Computed values

compound; space group; method; computed minimum direct gap minus fundamental gap from G0W0, excluding exciton binding [eV]
LiBaSr2CuSc2O5Te2; I-4m2, no. 119; G0W0 from r2SCAN; 0.08